Ta(NtBu)(NEt2)3 adsorbed on bare monoclinic HfO2(-111), coverage 0.57 × 10¹⁴ cm⁻², molecular state / r2SCAN+rVV10 / shortest bond from adsorbate N to surface Hf: 2.35 angstrom / shortest bond from adsorbate Ta to surface O: 2.20 angstrom / largest change in d(Ta–N) from the free to the adsorbed molecule: 0.229 angstrom / largest change in d(C–N) from the free to the adsorbed molecule: 0.031 angstrom / largest change in d(C–H) from the free to the adsorbed molecule: -0.015 angstrom
Hf/N-terminated HfN(100) with adsorbed CH$_3$N(CH$_3$)NH / rev-vdW-DF2 (remark: the program warned about an electronic state) / shortest N–Hf bond length between adsorbate and surface: 2.15 angstrom / r(C–N) within the adsorbate: 1.48 angstrom / N-N bond length of the adsorbed species: 1.45 angstrom